DFT results

InGaZnO$_4$ in P2/m, complex formed by a F interstitial defect and a substitutional Hf impurity at the In site, cation-ordered model, 6-fold O-coordinated In site, mean neighbour distance 2.19 Å, spin moment 1 μB at charge +1 and 0 μB at charge 0, higher-energy local minimum at charge +1 by DD-r²SCAN (remark: one vibration describes it poorly; such barriers missed their lab check, and real ones can be far lower) -> classical electron capture barrier at charge +1 from the configuration coordinate diagram 0.19 eV
amorphous In-Ga-O with In:Ga = 1:5, O atom (bonded to 3 Ga; 3.15 Å from the defect) at interstitial H (charge +1; as a hydroxyl; nearest metals Ga at 2.4 Å, In at 2.6 Å, Ga at 2.7 Å, Ga at 2.9 Å and Ga at 3.0 Å) by HSE06 on r²SCAN geometries (remark: such values missed their lab check; a learned potential made the glass) -> ¹⁷O QCC (C_Q) 7.02 MHz